We ran a mean-field microkinetic model on RPBE//rev-vdW-DF2 (worse than guessing on published processes) on thermal ALD of Rh on Rh(211) from Rh(acac)(CO)2, then O2, then H2 (doses: 10 Pa for 2 s then 100 Pa for 10 s then 100 Pa for 10 s, with 5 s purges, acac: acetylacetonate) (remark: this model missed its lab check; every site acts as a step edge in the model; the precursor already loosens a ligand as it lands; the model has no sink for the precursor's carbon, so any that stays limits growth; saturation is unsure, as dense layers rebuild the surface) and found that its T_low of the atomic layer deposition window, scanned from 50 to 400 °C is 125 °C. We ran scalar-relativistic PBE0 on a two-atom system of uncharged He and Pd in free space (lowest state found, head-on (180° c.m. scattering), c.m. energies) (remark: not checked against measurements) and found that its turning-point distance for a collision energy of 1000 eV is 0.2724 Å and its turning-point distance for a collision energy of 3000 eV is 0.1534 Å. We ran DFT-r2SCAN on magnesium at the coincidence-lattice interface of copper (111) with the titanium-terminated (111) face of TiN (0.66 nm² of interface per solute atom, surface cell ratio 4:3, relative rotation 30°, residual TiN strain -2.4% / -2.4%) (remark: not checked against measurements; an idealized interface, with no sites tried inside the TiN) and found that its energy change on moving the solute from a substitutional site in bulk Cu to the most stable segregation site is -0.01 eV. When the reaction H2* → 2 H* on Pt(111) is calculated with r2SCAN+rVV10//rev-vdW-DF2 (remark: the same calculation in rev-vdW-DF2 missed its lab check; the path may rise further; probably too high; it probably has a faster way to split; only an estimate, as no saddle converged), the activation barrier relative to the adsorbed reactant is 0.01 eV and the TS energy vs. gas-phase reactant is -0.07 eV. We ran DFT-r2SCAN on an extra Zn atom in amorphous CaMgSi2O6 (charge 0, mean over cells' lowest sites) (remark: a learned potential made the glass) and found that its net Bader charge of Zn is 0.10 e and its total magnetic moment is 0 Bohr magnetons. When the gas-phase dissociative ionization e⁻ + MgH(vinyl) → Mg(vinyl)⁺ + H + 2 e⁻ is calculated with PBE0-D3(BJ)//ωB97X-D3(BJ) (remark: not checked against measurements), the thermochemical threshold Eth(0 K) is 9.55 eV. When gaseous Si2Cl6 is calculated with PBE0-D3(BJ), the dipole moment μ is 0.00 D, the HOMO energy level is -8.73 eV, the computed E_LUMO − E_HOMO is 7.58 eV, the ZPVE is 32.0 kJ mol⁻¹ and the S°(298 K) is 446 J/(mol K). When one Li atom on a free-standing octahedral (1T) PtS2 monolayer missing one S atom from its upper face is calculated with r2SCAN+rVV10 (remark: this method missed its lab check), the E_ads at the most favorable site, referenced to the isolated atom, positive for binding is 3.01 eV, the relative energy of the permeation transition state (reference: isolated atom) is -1.06 eV, the ΔE at the most stable site vs. bulk Li is -1.38 eV, the transition-state energy for passing through the sheet, relative to bulk Li is 0.56 eV, the energy change from an adatom on the pristine sheet to the most stable site is -0.77 eV and the ΔETS for passing through the sheet (ref. adatom on pristine sheet) is 1.17 eV.